Computed values

r²SCAN+rVV10 gives C38H20F12N4O4Pd2 in P-1 an average QTAIM charge of N of -1.23 e, an average QTAIM charge of H of 0.07 e, an average QTAIM charge of Pd of 0.90 e, an average QTAIM charge of C of 0.38 e, an average QTAIM charge of O of -1.13 e and an average QTAIM charge of F of -0.67 e. DFT-r2SCAN predicts that RaLa2PtO5 in P4/mbm has an in-plane (ab) hole effective mass of 4.4 m0 and an effective mass of holes in the c direction of 1.3 m0. DFT-r2SCAN gives ScHf2Rh5 in Pbam a worst-axis ρ_0λ of 29.5 ×10⁻¹⁶ Ω m². DFT-r2SCAN gives SrZn4Si3 in P4/mmm a Sr 4d partial density of states at the Fermi level per eV per Sr atom of 0.15, a Zn 3d partial density of states at the Fermi level per eV per Zn atom of 0.014 and a Si 3p partial density of states at the Fermi level per eV per Si atom of 0.37. DFT-r2SCAN predicts that Ba10Al3Ge7 in P63/mcm has an electric field gradient V_zz at Al of -3.10 ×10²¹ V/m², a η_Q(Al) of 0.70, a magnitude of the Al quadrupole coupling constant of 11.0 MHz and a highest-frequency Al NQR line of 3.06 MHz. r²SCAN shifted to the HSE06 gap predicts that Sr2(SO3)(SO4) in Cm has a direct-transition absorption onset at α = 1 × 10⁴ cm⁻¹ of 6.69 eV, a calculated absorption edge offset above E_g of 0.04 eV, a direct-transition absorption onset at α = 10 × 10⁴ cm⁻¹ of 6.82 eV, a direct optical absorption coefficient α at λ = 589 nm of 0.00 per μm and a η_max of an ideal 0.5 μm thick solar cell (direct transitions only) of 0.0 %. DFT-r2SCAN gives HfZrAgAu in P4mm a dip position in the reflection spectrum of 630 nm and a reflectance at the dip of 50 %. r²SCAN+rVV10 gives Ba2ZnAsP in Pmmn an enthalpy of formation of -1.11 eV per atom. r²SCAN+rVV10 gives AgReCl4 in P-1 an electric field gradient V_zz at Ag of 5.29 ×10²¹ V/m², a η_Q(Ag) of 0.42, an electric field gradient V_zz at Re of 52.1 ×10²¹ V/m², a η_Q(Re) of 0.17, a magnitude of the Re quadrupole coupling constant of 2442 MHz and a highest-frequency Re NQR line of 728 MHz. DFT-r2SCAN gives Mg2FeCo3 in R-3m an unscreened plasma energy of the conduction electrons of 6.13 eV, a lowest plasmon energy ħω_pl of 13.06 eV, a Q_LSP (−ε′/ε″) at 633 nm of 0.63, a solar energy absorption of an opaque layer of 29 %, a luminous transmittance of a 10 nm thick film of 26 % and a width of the hyperbolic frequency range of 0.00 eV. r²SCAN+U predicts that Na2NiNpO6 in I4/mmm has a site-resolved magnetic moment (Ni) of 1.02 μ_B and a site-resolved magnetic moment (Np) of 0.11 μ_B. DFT-r2SCAN predicts that BaMg6Zn2 in P4/mmm has an occupation n_5p per Ba atom of 6.0, an occupied Ba 5p band center relative to the Fermi level of -13.65 eV, an occupation n_3d per Zn atom of 10 and an occupied Zn 3d band center relative to the Fermi level of -7.27 eV. DFT-r2SCAN gives Hf2MnCo5B2 in P4/mbm (remark: metallic, and in good metals electrons carry most of the heat) a ratio of bulk modulus to shear modulus of 1.60, a compressional wave velocity of 6.08 km/s, a v_t of 3.55 km/s, an average sound speed v_avg of 3.93 km/s, a characteristic Debye temperature Θ of 521 K and a minimum phonon thermal conductivity of 1.5 W/m·K. r²SCAN+SOC predicts that La2Cu2O2SeS in P4mm has an energy separation of the spin-split valence bands of 0.00 meV and a CB spin splitting of 0.00 meV. r²SCAN+U gives SrCo3O6 in C2/m a ratio of bulk modulus to shear modulus of 1.91, a compressional wave velocity of 6.46 km/s, a v_t of 3.59 km/s, an average sound speed v_avg of 3.99 km/s, a characteristic Debye temperature Θ of 521 K and a minimum phonon thermal conductivity of 1.5 W/m·K. DFT-r2SCAN gives TiIr2Pd in P4/mmm an average QTAIM charge of Ti of 1.63 e, an average QTAIM charge of Ir of -0.65 e and an average QTAIM charge of Pd of -0.33 e.